At the optB88-vdW//r2SCAN+rVV10 level, the reaction [C6H6N]* + TiBr4 → Br* + [C6H6N]TiBr3 at a full inhibitor layer of aniline (bound by aniline → C6H6N* + ½ H2; 5.4 per nm²), less one molecule per cell, on bare Cu(111) surface (1.48 nm² cell) (remark: not checked against measurements) shows a ΔE_r for non-interacting reactants going to non-interacting products of -0.59 eV.
At the optB88-vdW//r2SCAN+rVV10 level, the reaction [C8H17S]* + Hf(NMe2)4 → NMe2* + [C8H17S]Hf(NMe2)3 (Hf(NMe2)4 = tetrakis(dimethylamido)hafnium) at a full inhibitor layer of 1-octanethiol (bound by OctSH + OH* → C8H17S* + H2O; 4.2 per nm²) on a-HfO2 slab with 6.7 surface OH per nm² (1.19 nm² cell) (remark: not checked against measurements; one patch of a glass that a learned potential made) shows a final-state energy with products adsorbed, relative to reactants at infinite separation of 2.03 eV.
According to optB88-vdW//r2SCAN+rVV10, the reaction [CH3O3S]* + Ru(tmm)(CO)3 → [CH3O3S]Ru(tmm)(CO)2* + CO (Ru(tmm)(CO)3 = tricarbonyl(trimethylenemethane)ruthenium) at a full inhibitor layer of methanesulfonic acid (bound by MeSO3H → CH3SO3* + ½ H2; 5.6 per nm²), less one molecule per cell, on bare TiN(100) (1.78 nm² cell) (remark: not checked against measurements; its electronic state is in doubt) has a final-state energy with products adsorbed, relative to reactants at infinite separation of 0.00 eV.
According to optB88-vdW//r2SCAN+rVV10, the reaction O-[C3H9Si]* + Y(MeCp)3 → O-Y(MeCp)2* + [C3H9Si]MeCp (Y(MeCp)3 = tris(methylcyclopentadienyl)yttrium) at a full inhibitor layer of (dimethylamino)trimethylsilane (bound by SiMe3(NMe2) + H* → SiC3H9* + C2H7N; 2.8 per nm²) on a-SiO2 slab with 4.1 surface OH per nm² (1.45 nm² cell) (remark: not checked against measurements; one patch of a glass that a learned potential made; the slab has a lower form) has a ΔE_r for non-interacting reactants going to non-interacting products of 0.60 eV.